First-principles data

amorphous InZnO_x (In/Zn = 5/1), In atom (bonded to 5 O; 3.89 Å from the defect) at an O vacancy with one H 2.1 Å away (charge -1; as H on metal; the missing O was bonded to 3 In; the metals nearest to the vacant site are In at 1.7 Å, In at 1.8 Å, In at 2.2 Å, In at 3.6 Å and In at 3.9 Å) by LAK on r2SCAN geometries (remark: such values missed their lab check, which had only other elements; a learned potential made the glass; the structure isn't a minimum in HSE06; metals trap two of the electrons, and in HSE06 such forms are almost never as stable as charge +1) => indium-115 quadrupolar coupling C_Q -178 MHz